DFT results

Formula	System	Method	Remark	Mean static electronic polarizability [Å³]
gaseous PdCl2(PMe3)	name: dichloro(trimethylphosphine)palladium	ωB97M-V without VV10//ωB97X-D3(BJ)	not checked against measurements	18.8
gaseous Si(SH)3	name: tris(sulfanyl)silicon	ωB97M-V without VV10//ωB97X-D3(BJ)	not checked against measurements	14.5
gaseous Fe(CO)(NO)	name: carbonyl(nitrosyl)iron	ωB97M-V without VV10//ωB97X-D3(BJ)	not checked against measurements; spin-contaminated	10.3
gaseous V(O)Me2	name: dimethyloxovanadium	ωB97M-V without VV10//ωB97X-D3(BJ)	not checked against measurements	10.1